r2SCAN+rVV10 shifted to the HSE06 gap predicts that Ba3 La2 P6 U1 (space group C2/m) has a computed absorption onset relative to the band gap of 0.12 eV, a direct-transition absorption onset at α = 10 × 10⁴ cm⁻¹ of 1.45 eV, an α<sub>dir</sub>(589 nm) of 36 per μm and an ideal PCE at 0.5 μm absorber thickness (direct transitions only) of 28.9 %.
r2SCAN+U shifted to the HSE06 gap gives SrCa<sub>7</sub>Mn<sub>6</sub>Cr<sub>2</sub>O<sub>23</sub> (space group P1, triclinic) a computed absorption onset relative to the band gap of 0.04 eV, a direct-transition absorption onset at α = 10 × 10⁴ cm⁻¹ of 1.73 eV, an α<sub>dir</sub>(589 nm) of 2.5 per μm and an ideal PCE at 0.5 μm absorber thickness (direct transitions only) of 27.4 %.
r2SCAN+rVV10 shifted to the HSE06 gap gives InPuCl5 (space group C2/c) a computed absorption onset relative to the band gap of 0.08 eV, a direct-transition absorption onset at α = 10 × 10⁴ cm⁻¹ of 1.47 eV, an α<sub>dir</sub>(589 nm) of 9.9 per μm and an ideal PCE at 0.5 μm absorber thickness (direct transitions only) of 30.2 %.
r2SCAN+rVV10 shifted to the HSE06 gap gives Ba<sub>2</sub>NiZrS<sub>5</sub> (space group Cmc2<sub>1</sub>, orthorhombic) a computed absorption onset relative to the band gap of 0.32 eV, a direct-transition absorption onset at α = 10 × 10⁴ cm⁻¹ of 2.24 eV, an α<sub>dir</sub>(589 nm) of 2.1 per μm and an ideal PCE at 0.5 μm absorber thickness (direct transitions only) of 23.3 %.
r2SCAN+rVV10 shifted to the HSE06 gap gives TlInF<sub>2</sub> (space group P4mm, tetragonal) a computed absorption onset relative to the band gap of 0.76 eV, a direct-transition absorption onset at α = 10 × 10⁴ cm⁻¹ of 2.45 eV, an α<sub>dir</sub>(589 nm) of 6.8 per μm and an ideal PCE at 0.5 μm absorber thickness (direct transitions only) of 12.2 %.
r2SCAN shifted to the HSE06 gap predicts that LiCdInO<sub>3</sub> (space group P2<sub>1</sub>/m, monoclinic) has a computed absorption onset relative to the band gap of 0.40 eV, a direct-transition absorption onset at α = 10 × 10⁴ cm⁻¹ of 3.95 eV, an α<sub>dir</sub>(589 nm) of 0.00 per μm and an ideal PCE at 0.5 μm absorber thickness (direct transitions only) of 5.8 %.
r2SCAN+U shifted to the HSE06 gap gives Zn<sub>2</sub>MnNpO<sub>6</sub> (space group R-3, rhombohedral) a computed absorption onset relative to the band gap of 0.28 eV, a direct-transition absorption onset at α = 10 × 10⁴ cm⁻¹ of 1.87 eV, an α<sub>dir</sub>(589 nm) of 22 per μm and an ideal PCE at 0.5 μm absorber thickness (direct transitions only) of 22.0 %.
r2SCAN+rVV10 shifted to the HSE06 gap gives K<sub>2</sub>HfSe<sub>3</sub> (space group Cmcm, orthorhombic) a computed absorption onset relative to the band gap of 0.08 eV, a direct-transition absorption onset at α = 10 × 10⁴ cm⁻¹ of 2.51 eV, an α<sub>dir</sub>(589 nm) of 0.00 per μm and an ideal PCE at 0.5 μm absorber thickness (direct transitions only) of 17.2 %.